Calculated properties

Task: estimate the r2SCAN+rVV10 result for the reaction (O)2Al(OiPr)* + H2O → (O)2Al(OH)* + iPrOH (co-reactant's ligand exchange; following O-H* + AlMe2(OiPr) → O-AlMe(OiPr)* + CH4 and then O-H* + O-AlMe(OiPr)* → (O)2Al(OiPr)* + CH4; the grafted Al is bonded to two O, one OH and one Si of the surface) on amorphous SiO2 with 4.1 OH per nm² (1.45 nm² cell) (remark: one patch of a glass that a learned potential made).
Answer: zero-point vibrational energy (ZPVE) correction to the barrier from the adsorbed state -0.08 eV, zero-point correction to E$_{TS}$ − E(separated reactants) 0.01 eV and reaction zero-point energy change ΔZPE (infinitely separated reactants to infinitely separated products) 0.03 eV